DFT results

Formula	Symmetry	System	Theory	Remark	Result	experimental value
PtPdNi2Si2Ge2	Pm	-	SCAN	-	density of states within about 0.4 eV of the Fermi level 0.250 states/eV per atom	-
LaCuSi	P6₃/mmc	-	GGA-PBE	-	density of states within about 0.4 eV of the Fermi level 0.587 states/eV per atom	-
(112̄0) InGaPAs surface	P3m1	film thickness 8.1 Å	GGA-PBEsol	-	electron affinity 3.82 eV	-
Ca₂Ag₇	Cmcm	-	SCAN	-	density of states within about 0.4 eV of the Fermi level 0.367 states/eV per atom	-
(111) L12 TaIr₃ surface	Pm3̄m	film thickness 4.5 Å	MACE-MPA-0 (machine-learned potential)	-	surface energy 2.55 J/m²	-
(100) α-lead(IV) oxide surface	-	film thickness 5.1 Å	r²SCAN	-	calculated band gap 0.92 eV	bulk PbO2 (β, P42/mnm): optical gap = 1.7 eV
(001) FeSi-type cobalt monogermanide surface	-	film thickness 4.6 Å	GGA-PBE	doubtful: it includes the strain energy of another functional's geometry	surface energy 1.23 J/m²	-
lanthanum yttriate (LaYO₃)	P3m1	Y-site Zr, Zr doping level: 16.7%	GGA-PBEsol	-	net spin moment of the cell 1 μB; largest spin moment on one atom 0.077 μB	-
Li₂Ga₂SiGe	P4̄m2	neutral Si-site vacancy, 24-atom simulation cell, with respect to the elemental phases	r²SCAN	-	formation energy 1.70 eV	-
Na₄Zn₄AsPSb₂	I4mm	-	SevenNet-l3i5 (machine-learned potential)	-	volume 22.4 Å³ per atom	-
(112̄0) alpha-lithium metaaluminate surface	-	film thickness 11.2 Å	r²SCAN	-	surface energy 2.31 J/m²	-
TaW	-	(100) thin film, about 11 Å thick, with ruthenium in place of the outermost tungsten	r²SCAN	-	work function 3.92 eV	-
W₃MoTe₈	Pmm2	neutral W-site vacancy (site 2 of 3), 24-atom simulation cell, with respect to the elemental phases	MS2	doubtful: it includes the strain energy of another functional's geometry	formation energy 2.70 eV	-
NbWS₄	P6̄m2	neutral W self-interstitial, 24-atom simulation cell, with respect to the elemental phases	DFT-LDA	doubtful: it includes the strain energy of another functional's geometry	formation energy 1.62 eV	-
Al₄InGaSe₆	-	2D form	MACE-MPA-0+D3(BJ) (machine-learned potential)	-	formation energy -0.59 eV per atom	-
(112̄0) hcp aluminium surface	P6₃/mmc	film thickness 5.7 Å	GGA-PBEsol	-	work function 4.11 eV	Al (Fm-3m): work function = 4.1 eV (metal in Al-SiO2-Si contact)
SnSiGe2	Pmm2	neutral Li interstitial, 32-atom cell	GGA-PBEsol	-	calculated gap between filled and empty levels 0.000 eV	-
SnSi3CGe3	Cm	(010) surface, 9.6 Å film	GGA-PBE	-	work function 4.62 eV	-
In₃PAsSb	Cm	-	r²SCAN	-	mean distance from P to its 4 nearest neighbours 2.599 Å	-
WMoS₄	-	2D form	HSE	doubtful: the step to a band edge, which was taken from another method's bands, may not hold here	ionization energy 6.17 eV	-
Sr₂RuNbO₆	I4/m	neutral O-site vacancy (6-fold site), 30-atom simulation cell, with respect to the elemental phases	MACE-MPA-0 (machine-learned potential)	-	formation energy 4.56 eV	-
(101̄0) ScInN₂ surface	R3̄m	film thickness 4.7 Å	PET-OMAD-S (machine-learned potential)	-	surface energy 2.46 J/m²	-
CsKAg₄Cl₄IBr	Pm	-	HSE06@PBE	-	calculated band gap 3.38 eV	-
aluminium arsenide (AlAs)	-	(110) thin film, slab thickness of about 14 Å	GGA-PBE	-	ionization energy 5.32 eV	-
Si2GeSn	R3m	(11-20) surface, 8.2 Å film, hydrogen-capped	DFT-LDA	-	electron affinity 3.61 eV	-
(001) PdPtTe₂ surface	C2/m	film thickness 13.6 Å	GGA-PBEsol	doubtful: it includes the strain energy of another functional's geometry	surface energy 0.88 J/m²	-
MoCrB₄	R3̄m	-	DFT-LDA	-	density of states within about 0.4 eV of the Fermi level 0.363 states/eV per atom	-
GeSi₂	P3m1	-	SevenNet-l3i5 (machine-learned potential)	-	volume 21.4 Å³ per atom	-
trimagnesium diphosphide (Mg₃P₂)	Pn3̄m	P-site Se, Se doping level: 6.25%	PBEsol+D3(BJ)	doubtful	net spin moment of the cell 0.039 μB; largest spin moment on one atom 0.002 μB	-
VPtSi	-	(110) film, about 8 Å thick (on the ordered crystal's own axes), with Pb for the outermost Si	GGA-PBEsol	-	electron affinity 4.46 eV	-
GeSi₅N₈	I4̄	Si-site Ce (site 2 of 2), 1 out of 10	revTPSS	doubtful: it includes the strain energy of another functional's geometry	substitution energy 0.59 eV	-
(101̄0) Al₅GaAs₆ surface	P31m	film thickness 12.1 Å	GGA-PBEsol	doubtful: it includes the strain energy of another functional's geometry	surface energy 0.74 J/m²	-